We ran r2SCAN+rVV10 on rescaled PBEsol geometries on the alternating A- and B-type close-packed steps on the (0001) surface of Ru (P6<sub>3</sub>/mmc, hexagonal) (unreconstructed, one layer high) (remark: this method missed its lab check; not converged with the slab's thickness or the k-mesh) and found that its line energy of an isolated step (extrapolated from terraces 4.7 to 14.0 Å wide) is 227.1 meV/Å.